[DFT (r2SCAN)] Lu2MoO6 (I-42m, No. 121) (remark: without LO-TO splitting): ω_max(Γ) = 961 cm-1
[DFT (r2SCAN)] β-copper pyrovanadate (remark: without LO-TO splitting): ω_max(Γ) = 967 cm-1